Computed values

| Crystal | Theory | Remark | Result | lab value |
|---|---|---|---|---|
| Pd5B2(100) (C2/c) deposited on MgTi2O5(001) (Cmcm) | r²SCAN+rVV10 with HSE06 band edges | this method failed a lab check: a barrier's change between two metals on one substrate | Ec − EF at the interface 1.07 eV; EF − Ev at the interface 3.38 eV | - |
| Fm-3m TaC(100) on Pnma CaSnO3(001) | r²SCAN+rVV10 | - | smallest cross-interface atomic separation 1.93 Å; dipole potential step across the interface -0.39 eV | - |
| NbZn3 on GaN(0001) | DFT-r2SCAN | - | interfacial energy γ 1.11 J/m2 | - |
| Ge(111) (Fd-3m)/Si(111) (Fd-3m) heterointerface | DFT-HSE06 | not checked against measurements | valence band lineup (Ge measured from Si) 0.83 eV; conduction band lineup (Ge measured from Si) 0.41 eV | the interface of Ge with Si (amorphous): conduction band offset = 0.5 eV (Si's edge is the higher, film, a-Si/a-Ge, from optical gaps and measured zero valence offset); the interface of Si with Ge: valence band offset = 0.81 eV (Ge's edge is the higher, (001) face, pseudomorphic, Ge strained to cubic Si, in situ XPS) |